DFT results

We ran DFT-r2SCAN on hexagonal nickel monoaluminide (NiAl) in P6$_{3}$/mmc (remark: without LO-TO splitting) and found that its highest Γ-point phonon frequency is 313 1/cm.
When tetragonal BaZnIn$_{3}$ in I$\bar{4}$m2 is calculated with PET-MAD-S 1.6 (machine-learned potential) (remark: without LO-TO splitting), the highest Γ-point phonon frequency is 155 1/cm.